First-principles data

| Compound | Space group | Method | Result |
|---|---|---|---|
| Ca$_{6}$ThTe$_{8}$ | Fm$\bar{3}$m, No. 225 | r2SCAN+rVV10 | thorium 6d occupation number per atom 2.4; thorium 5f occupation number per atom 0.6; mean energy of the filled thorium 5f states measured from the valence band edge -0.82 eV; tellurium 5s occupation number per atom 1.8; mean energy of the filled tellurium 5s states measured from the valence band edge -9.96 eV; tellurium 5p occupation number per atom 5.1 |
| CsAg$_{3}$ZrTe$_{4}$ | P2$_{1}$/m, No. 11 | r2SCAN+rVV10 | tellurium 5s occupation number per atom 1.8; mean energy of the filled tellurium 5s states measured from the valence band edge -10.92 eV; tellurium 5p occupation number per atom 4.6; mean energy of the filled tellurium 5p states measured from the valence band edge -2.27 eV |
| CsTlCdSe$_{2}$ | C2/m, No. 12 | r2SCAN+rVV10 | cesium 5p occupation number per atom 5.9; mean energy of the filled cesium 5p states measured from the valence band edge -8.34 eV; thallium 6s occupation number per atom 1.8; mean energy of the filled thallium 6s states measured from the valence band edge -4.61 eV; thallium 6p occupation number per atom 1.2; cadmium 4d occupation number per atom 10 |
| Co2Ga9 | P21/c | r2SCAN meta-GGA | cobalt 3d occupation number per atom 8.0; mean energy of the filled cobalt 3d states measured from the Fermi level -2.02 eV; gallium 4s occupation number per atom 1.1; mean energy of the filled gallium 4s states measured from the Fermi level -6.33 eV; gallium 4p occupation number per atom 2.0; mean energy of the filled gallium 4p states measured from the Fermi level -4.44 eV |
| YZn$_{3}$P$_{3}$ | P6$_{3}$/mmc, No. 194 | r2SCAN meta-GGA | yttrium 4d occupation number per atom 2.0; zinc 3d occupation number per atom 10; mean energy of the filled zinc 3d states measured from the valence band edge -7.52 eV; phosphorus 3p occupation number per atom 4.5; mean energy of the filled phosphorus 3p states measured from the valence band edge -3.17 eV |
| RbSb(SO$_{4}$)$_{2}$ | R32, No. 155 | r2SCAN meta-GGA | rubidium 4p occupation number per atom 6.0; mean energy of the filled rubidium 4p states measured from the valence band edge -8.39 eV; antimony 5s occupation number per atom 1.9; mean energy of the filled antimony 5s states measured from the valence band edge -5.98 eV; antimony 5p occupation number per atom 1.2; mean energy of the filled antimony 5p states measured from the valence band edge -5.93 eV |
| La$_{8}$RuIr$_{2}$Pd | P2/m, No. 10 | r2SCAN meta-GGA | lanthanum 5d occupation number per atom 2.0; mean energy of the filled lanthanum 5d states measured from the Fermi level -1.95 eV; lanthanum 4f occupation number per atom 0.2; mean energy of the filled lanthanum 4f states measured from the Fermi level -2.20 eV; ruthenium 4d occupation number per atom 7.4; mean energy of the filled ruthenium 4d states measured from the Fermi level -2.17 eV |
| Zr$_{2}$Mo$_{4}$Ga$_{3}$C$_{3}$ | C2/c, No. 15 | r2SCAN meta-GGA | zirconium 4d occupation number per atom 2.9; mean energy of the filled zirconium 4d states measured from the Fermi level -3.07 eV; molybdenum 4d occupation number per atom 5.1; mean energy of the filled molybdenum 4d states measured from the Fermi level -3.43 eV; gallium 4s occupation number per atom 1.0; mean energy of the filled gallium 4s states measured from the Fermi level -7.18 eV |